Simulation summary

compound  space group  method  result
IrSiTe  P2_1/c, No. 14  r2SCAN  Ir 5d orbital occupancy per atom 8.1; mean energy of the filled iridium 5d states measured from the valence band edge -3.10 eV; Si 3p orbital occupancy per atom 2.6; mean energy of the filled silicon 3p states measured from the valence band edge -3.47 eV; Te 5s orbital occupancy per atom 1.8; mean energy of the filled tellurium 5s states measured from the valence band edge -11.75 eV
Y4C2TeS  P-6m2, No. 187  r2SCAN  incompressibility 100 GPa
Y2FeNi3Ge4  P-4m2  r2SCAN  density of states at the Fermi level 0.40 per eV per atom
Ga2MoO4(SeO3)2  Pnma  r2SCAN  electron band mass 5.50 m_e
Nb2CoIr9  P4/mmm  r2SCAN  d ln M/d ln V 0.83; modulus of hydrostatic compression 327 GPa
CeEu3O6  R-3, No. 148  r2SCAN  saturation magnetisation μ_0M_s 1.34 T; spin polarisation P(EF) 100 %
CaNi2F6  P-31m, No. 162  r2SCAN+U shifted to the HSE06 gap  direct absorption onset at α = 1 μm⁻¹ 6.47 eV; computed offset of the absorption onset above the band gap 0.09 eV; direct absorption onset at α = 10 μm⁻¹ 8.24 eV; linear absorption coefficient (direct transitions, 589 nm) 0.00 per μm; ideal solar cell efficiency η (thickness L = 0.5 μm, direct absorption) 0.0 %
FeNiP6  C2/m, No. 12  r2SCAN  volume-specific absorption cross-section σ_abs/V of a small sphere in H₂O (400–700 nm) 5.8 μm²/μm³; volume-specific absorption cross-section σ_abs/V of a small sphere in H₂O (700–1350 nm) 1.2 μm²/μm³
PdCu2Ag  Fm-3m, No. 225  r2SCAN  nearest-neighbour Cu–Ag distance 2.61 Å; nearest-neighbour Pd–Cu distance 2.61 Å
monoclinic lead chromate  -  r2SCAN  hole effective mass at 13 degrees from the crystallographic a direction 0.62 m_e; hole effective mass at 13° from the c* axis 1.7 m_e; mh* along b 2.7 m_e
Ba2InAsO  P21/m  r2SCAN+rVV10 shifted to the HSE06 gap  principal refractive index at 589 nm (axis inclined 6° to c) 2.75; n(589 nm) nearly ⊥ bc 3.26; index of refraction for b-polarized light (589 nm) 3.60
Ca2SnGe2  P4/mbm  r2SCAN  imaginary dielectric function ε2 (interband only) at 0.5 eV 55; imaginary dielectric function ε2 (interband only) at 0.75 eV 33; imaginary dielectric function ε2 (interband only) at 1 eV 17; imaginary dielectric function ε2 (interband only) at 1.25 eV 17; imaginary dielectric function ε2 (interband only) at 1.5 eV 24; imaginary dielectric function ε2 (interband only) at 2 eV 25
RbScSnCl6  P312  HSE06  computed Eg 4.2 eV
NiTi2O2(PO4)2  P2_1/c, No. 14  r2SCAN+U shifted to the HSE06 gap  n(589 nm) at 12° from the a axis 1.87; index of refraction for b-polarized light (589 nm) 1.89; principal refractive index at 589 nm (axis inclined 13° to c) 2.08
CuGaF6  C2/m, No. 12  r2SCAN+rVV10 shifted to the HSE06 gap  static refractive index n(0) 1.67; ion-clamped dielectric constant 2.78; optical constant n at 589 nm 1.72; long-wavelength birefringence 0.140; Δn at 589 nm 0.163; Abbe number (νd) 17
Ce2VWN6  P2_1/c, No. 14  r2SCAN  net magnetic moment μ 0.0 μB per atom